Simulation summary

At the DFT-PBEsol level, La<sub>2</sub>Rh<sub>2</sub>PdSn<sub>3</sub> (Amm2, orthorhombic) (-1% (001) biaxial strain) shows a DOS near E<sub>F</sub> (about ±0.2 eV) of 0.633 states/eV per atom, a ΔE vs. the undeformed cell of 1.812 meV per atom and an avg. in-plane stress (+ = tension) of -1.222 GPa.
According to hybrid DFT (HSE06), TiTaCu5Pt (Pmm2) (-1.2% biaxial strain in the (001) plane) has a theoretical electronic band gap of 0.0 eV.
At the rev-vdW-DF2 level, V2CAs2 (R-3m) (-0.75% biaxial strain in the (0001) plane) shows a theoretical electronic band gap of 0.0 eV.
According to DFT-PBEsol, CrCo<sub>4</sub>Ga<sub>3</sub> (P4/mmm, tetragonal) (P = 16 GPa) has a ΔV/V of -6.342 %.